HSE06 + SOC run on AgPtF5 [C2/c], holes (remark: The holes are so heavy that they may hop rather than move in bands, which the calculation assumes) finished: Seebeck coefficient at 600 K and a carrier concentration of 1e+18 cm⁻³ = 795 uV/K, Seebeck coefficient at 600 K and a carrier concentration of 1e+19 cm⁻³ = 596 uV/K, Seebeck coefficient at 600 K and a carrier concentration of 1e+20 cm⁻³ = 398 uV/K, Seebeck coefficient at 600 K and a carrier concentration of 1e+21 cm⁻³ = 198 uV/K
HSE06 + SOC run on Zn2(PO4)(OH) [P-1], electrons finished: Seebeck coefficient at 600 K and a carrier concentration of 1e+18 cm⁻³ = -475 uV/K, Seebeck coefficient at 600 K and a carrier concentration of 1e+19 cm⁻³ = -280 uV/K, Seebeck coefficient at 600 K and a carrier concentration of 1e+20 cm⁻³ = -111 uV/K
r2SCAN + SOC run on alpha-hafnium oxide phosphate, electrons as charge carriers finished: Seebeck coefficient at 600 K and a carrier concentration of 1e+18 cm⁻³ = -698 uV/K, Seebeck coefficient at 600 K and a carrier concentration of 1e+19 cm⁻³ = -500 uV/K, Seebeck coefficient at 600 K and a carrier concentration of 1e+20 cm⁻³ = -301 uV/K, Seebeck coefficient at 600 K and a carrier concentration of 1e+21 cm⁻³ = -106 uV/K
HSE06 + SOC run on BaSr2S3 [P-3m1], electrons finished: Seebeck coefficient at 600 K and a carrier concentration of 1e+18 cm⁻³ = -589 uV/K, Seebeck coefficient at 600 K and a carrier concentration of 1e+19 cm⁻³ = -391 uV/K, Seebeck coefficient at 600 K and a carrier concentration of 1e+20 cm⁻³ = -202 uV/K, Seebeck coefficient at 600 K and a carrier concentration of 1e+21 cm⁻³ = -60 uV/K
r2SCAN + SOC run on Sb3O4Cl [P2/c], electrons finished: Seebeck coefficient at 600 K and a carrier concentration of 1e+18 cm⁻³ = -677 uV/K, Seebeck coefficient at 600 K and a carrier concentration of 1e+19 cm⁻³ = -480 uV/K, Seebeck coefficient at 600 K and a carrier concentration of 1e+20 cm⁻³ = -286 uV/K, Seebeck coefficient at 600 K and a carrier concentration of 1e+21 cm⁻³ = -124 uV/K
r2SCAN + SOC run on parkerite-type Rh₃Bi₂S₂, electrons as charge carriers (remark: The undoped crystal's own electrons and holes change the coefficient by 10 μV/K or more up to 10²¹ per cm³ at 300 K, up to 10²¹ at 600 K and up to 10²¹ at 900 K, and the second set's often at heavier doping and lower temperature too. Those values, of which some even have their sign reversed, hang on the overlap, and on giving electrons and holes the same relaxation time. r2SCAN can close a real gap) finished: Seebeck coefficient at 600 K and a carrier concentration of 1e+18 cm⁻³ = 4 uV/K, Seebeck coefficient at 600 K and a carrier concentration of 1e+19 cm⁻³ = 4 uV/K, Seebeck coefficient at 600 K and a carrier concentration of 1e+20 cm⁻³ = 5 uV/K, Seebeck coefficient at 600 K and a carrier concentration of 1e+21 cm⁻³ = 5 uV/K
r2SCAN + SOC run on monoclinic LiSrSbS₃ [P2₁/c], electrons as charge carriers finished: Seebeck coefficient at 600 K and a carrier concentration of 1e+18 cm⁻³ = -511 uV/K, Seebeck coefficient at 600 K and a carrier concentration of 1e+19 cm⁻³ = -316 uV/K, Seebeck coefficient at 600 K and a carrier concentration of 1e+20 cm⁻³ = -142 uV/K, Seebeck coefficient at 600 K and a carrier concentration of 1e+21 cm⁻³ = -45 uV/K
r2SCAN + SOC run on rhombohedral RbPt₂S₃ [R3̄m], electrons as charge carriers finished: Seebeck coefficient at 600 K and a carrier concentration of 1e+18 cm⁻³ = -630 uV/K, Seebeck coefficient at 600 K and a carrier concentration of 1e+19 cm⁻³ = -433 uV/K, Seebeck coefficient at 600 K and a carrier concentration of 1e+20 cm⁻³ = -240 uV/K, Seebeck coefficient at 600 K and a carrier concentration of 1e+21 cm⁻³ = -80 uV/K
r2SCAN + SOC run on rhombohedral BaAl₂O(BO₃)₂ [R32], electrons as charge carriers finished: Seebeck coefficient at 600 K and a carrier concentration of 1e+18 cm⁻³ = -505 uV/K, Seebeck coefficient at 600 K and a carrier concentration of 1e+19 cm⁻³ = -309 uV/K, Seebeck coefficient at 600 K and a carrier concentration of 1e+20 cm⁻³ = -132 uV/K
r2SCAN + SOC run on SrLaAuS3 [Cmcm], electrons finished: Seebeck coefficient at 600 K and a carrier concentration of 1e+18 cm⁻³ = -473 uV/K, Seebeck coefficient at 600 K and a carrier concentration of 1e+19 cm⁻³ = -285 uV/K, Seebeck coefficient at 600 K and a carrier concentration of 1e+20 cm⁻³ = -152 uV/K, Seebeck coefficient at 600 K and a carrier concentration of 1e+21 cm⁻³ = -75 uV/K
r2SCAN + SOC run on RbInW2O8 [P-3m1], holes finished: Seebeck coefficient at 600 K and a carrier concentration of 1e+18 cm⁻³ = 822 uV/K, Seebeck coefficient at 600 K and a carrier concentration of 1e+19 cm⁻³ = 623 uV/K, Seebeck coefficient at 600 K and a carrier concentration of 1e+20 cm⁻³ = 425 uV/K, Seebeck coefficient at 600 K and a carrier concentration of 1e+21 cm⁻³ = 226 uV/K
HSE06 + SOC run on TiGeTe6 [C2/m], electrons finished: Seebeck coefficient at 600 K and a carrier concentration of 1e+18 cm⁻³ = -329 uV/K, Seebeck coefficient at 600 K and a carrier concentration of 1e+19 cm⁻³ = -395 uV/K, Seebeck coefficient at 600 K and a carrier concentration of 1e+20 cm⁻³ = -218 uV/K, Seebeck coefficient at 600 K and a carrier concentration of 1e+21 cm⁻³ = -53 uV/K
r2SCAN + SOC run on orthorhombic chromium(VI) oxide [Ama2], holes finished: Seebeck coefficient at 600 K and a carrier concentration of 1e+18 cm⁻³ = 803 uV/K, Seebeck coefficient at 600 K and a carrier concentration of 1e+19 cm⁻³ = 605 uV/K, Seebeck coefficient at 600 K and a carrier concentration of 1e+20 cm⁻³ = 407 uV/K, Seebeck coefficient at 600 K and a carrier concentration of 1e+21 cm⁻³ = 210 uV/K
r2SCAN + SOC run on tetragonal Sr₃SnTe₄ [P4/mmm], holes (remark: The undoped crystal's own electrons and holes change the coefficient by 10 μV/K or more up to 10¹⁸ per cm³ at 900 K, and the second set's often at heavier doping and lower temperature too. Those values hang on the gap, and on giving electrons and holes the same relaxation time. r2SCAN usually makes a gap too narrow. HSE06 gives these bands a gap of 1.06 eV) finished: Seebeck coefficient at 600 K and a carrier concentration of 1e+18 cm⁻³ = 479 uV/K, Seebeck coefficient at 600 K and a carrier concentration of 1e+19 cm⁻³ = 282 uV/K, Seebeck coefficient at 600 K and a carrier concentration of 1e+20 cm⁻³ = 108 uV/K, Seebeck coefficient at 600 K and a carrier concentration of 1e+21 cm⁻³ = 71 uV/K
HSE06 + SOC run on orthorhombic ZrSnS₃ [Pnma], holes finished: Seebeck coefficient at 600 K and a carrier concentration of 1e+18 cm⁻³ = 590 uV/K, Seebeck coefficient at 600 K and a carrier concentration of 1e+19 cm⁻³ = 393 uV/K, Seebeck coefficient at 600 K and a carrier concentration of 1e+20 cm⁻³ = 203 uV/K, Seebeck coefficient at 600 K and a carrier concentration of 1e+21 cm⁻³ = 53 uV/K
r2SCAN + SOC run on Ti₃GaC₂ MAX phase, holes (remark: The undoped crystal's own electrons and holes change the coefficient by 10 μV/K or more up to 10²¹ per cm³ at 300 K, up to 10²¹ at 600 K and up to 10²¹ at 900 K, and the second set's often at heavier doping and lower temperature too. Those values hang on the overlap, and on giving electrons and holes the same relaxation time. r2SCAN can close a real gap. HSE06 gives these bands no gap) finished: Seebeck coefficient at 600 K and a carrier concentration of 1e+18 cm⁻³ = 21 uV/K, Seebeck coefficient at 600 K and a carrier concentration of 1e+19 cm⁻³ = 21 uV/K, Seebeck coefficient at 600 K and a carrier concentration of 1e+20 cm⁻³ = 21 uV/K, Seebeck coefficient at 600 K and a carrier concentration of 1e+21 cm⁻³ = 19 uV/K
HSE06 + SOC run on Li4SrN2 [I41/amd], holes finished: Seebeck coefficient at 600 K and a carrier concentration of 1e+18 cm⁻³ = 766 uV/K, Seebeck coefficient at 600 K and a carrier concentration of 1e+19 cm⁻³ = 568 uV/K, Seebeck coefficient at 600 K and a carrier concentration of 1e+20 cm⁻³ = 370 uV/K, Seebeck coefficient at 600 K and a carrier concentration of 1e+21 cm⁻³ = 181 uV/K
HSE06 + SOC run on Sr2GaGeN [P21/m], holes finished: Seebeck coefficient at 600 K and a carrier concentration of 1e+18 cm⁻³ = 428 uV/K, Seebeck coefficient at 600 K and a carrier concentration of 1e+19 cm⁻³ = 323 uV/K, Seebeck coefficient at 600 K and a carrier concentration of 1e+20 cm⁻³ = 150 uV/K, Seebeck coefficient at 600 K and a carrier concentration of 1e+21 cm⁻³ = 33 uV/K
r2SCAN + SOC run on orthorhombic lanthanum yttrium oxide [Pnma], holes finished: Seebeck coefficient at 600 K and a carrier concentration of 1e+18 cm⁻³ = 808 uV/K, Seebeck coefficient at 600 K and a carrier concentration of 1e+19 cm⁻³ = 609 uV/K, Seebeck coefficient at 600 K and a carrier concentration of 1e+20 cm⁻³ = 411 uV/K, Seebeck coefficient at 600 K and a carrier concentration of 1e+21 cm⁻³ = 214 uV/K
HSE06 + SOC run on monoclinic BaCaGeO₄ [P2₁/m], electrons as charge carriers finished: Seebeck coefficient at 600 K and a carrier concentration of 1e+18 cm⁻³ = -481 uV/K, Seebeck coefficient at 600 K and a carrier concentration of 1e+19 cm⁻³ = -286 uV/K, Seebeck coefficient at 600 K and a carrier concentration of 1e+20 cm⁻³ = -116 uV/K
HSE06 + SOC run on ScNbNi2Sn2 [R3m], holes finished: Seebeck coefficient at 600 K and a carrier concentration of 1e+18 cm⁻³ = 158 uV/K, Seebeck coefficient at 600 K and a carrier concentration of 1e+19 cm⁻³ = 480 uV/K, Seebeck coefficient at 600 K and a carrier concentration of 1e+20 cm⁻³ = 300 uV/K, Seebeck coefficient at 600 K and a carrier concentration of 1e+21 cm⁻³ = 125 uV/K
HSE06 + SOC run on ζ-vanadia, holes (remark: The holes are so heavy that they may hop rather than move in bands, which the calculation assumes) finished: Seebeck coefficient at 600 K and a carrier concentration of 1e+18 cm⁻³ = 752 uV/K, Seebeck coefficient at 600 K and a carrier concentration of 1e+19 cm⁻³ = 553 uV/K, Seebeck coefficient at 600 K and a carrier concentration of 1e+20 cm⁻³ = 354 uV/K, Seebeck coefficient at 600 K and a carrier concentration of 1e+21 cm⁻³ = 149 uV/K
HSE06 + SOC run on orthorhombic barium metatantalate [Pbam], electrons as charge carriers finished: Seebeck coefficient at 600 K and a carrier concentration of 1e+18 cm⁻³ = -673 uV/K, Seebeck coefficient at 600 K and a carrier concentration of 1e+19 cm⁻³ = -475 uV/K, Seebeck coefficient at 600 K and a carrier concentration of 1e+20 cm⁻³ = -279 uV/K, Seebeck coefficient at 600 K and a carrier concentration of 1e+21 cm⁻³ = -112 uV/K
r2SCAN + SOC run on tetragonal YCuOS [P4/nmm], holes finished: Seebeck coefficient at 600 K and a carrier concentration of 1e+18 cm⁻³ = 721 uV/K, Seebeck coefficient at 600 K and a carrier concentration of 1e+19 cm⁻³ = 523 uV/K, Seebeck coefficient at 600 K and a carrier concentration of 1e+20 cm⁻³ = 327 uV/K, Seebeck coefficient at 600 K and a carrier concentration of 1e+21 cm⁻³ = 146 uV/K